r2SCAN predicts that AsSeS (space group I212121) has a calculated minimum direct band gap of 1.97 eV.
r²SCAN+rVV10 gives Tl2HgSiTe4 (space group I-42m) a shear modulus G of 13 GPa and a modulus of elasticity of 33 GPa.